Simulation summary

formula & system & theory & upward displacement of the O atom at 4.5 fs [Å] & upward displacement of the O atom at 9.67 fs [Å] & upward displacement of the O atom at 16.24 fs [Å] & upward displacement of the O atom at 25.05 fs [Å] & upward displacement of the O atom at 34.27 fs [Å] & upward displacement of the O atom at 48.98 fs [Å] \\
\hline
α-quartz SiO2(0001) with 9.7 F per nm² & recoil ejection of O from the surface, one trajectory with 12.62 eV imparted along the outward normal to O lying 1.87 Å below the uppermost atom and held to the surface by 2 O-Si bonds, 1.44 nm² surface cell at 0 K & r²SCAN molecular dynamics & 0.54 & 1.06 & 1.56 & 2.07 & 2.51 & 3.03 \\